DFT results

According to r²SCAN+rVV10 + SOC, Cl on Zr's site in free-standing monolayer ZrNCl (β) (remark: the same atoms are lower as another defect; such values missed their lab check) has a transition level above valence band (+1/0) of 0.35 eV, a transition level below conduction band (+1/0) of 1.85 eV, a transition level relative to the vacuum level (+1/0) of -6.60 eV, a transition level above valence band (0/-1) of 0.68 eV, a transition level below conduction band (0/-1) of 1.51 eV and a transition level relative to the vacuum level (0/-1) of -6.26 eV.